Simulation summary

At the r2SCAN+rVV10 level, monoclinic K1 Rb1 Te5 (Cm, no. 8) shows an average Bader charge of Rb of 0.78 e, an average Bader charge of K of 0.82 e and an average Bader charge of Te of -0.32 e.